First-principles data

compound  space group  system  theory  result
TiVW  P4/nmm  -  DFT (PBEsol)  lowest optical-branch frequency at the BZ center (negative for an imaginary mode) 53.54 cm^-1; ρ_ab (phonon-limited, 300 K) 35.35 μΩ cm; c-axis electron-phonon resistivity at 300 K 80.55 μΩ cm; electron-phonon coupling constant λ 1.267; mean free path l_e of conduction electrons at 300 K 1.712 nm
GaAlPSb  #25  -  DFT (PBEsol)  lowest optical-branch frequency at the BZ center (negative for an imaginary mode) 70.96 cm^-1; average κ_L at 300 K 24.63 W/m·K; average lattice thermal conductivity of the isotopically pure crystal at 300 K 25.23 W/m·K
SrPb₂Bi  #123  -  PET-OMat-S (machine-learned potential)  lowest optical-branch frequency at the BZ center (negative for an imaginary mode) 28.01 cm^-1
BaSrCa2As2O  I4mm  on the lattice of BaSrCa2Sb2O  MACE-MPA-0 (machine-learned potential)  lowest optical-branch frequency at the BZ center (negative for an imaginary mode) 63.69 cm^-1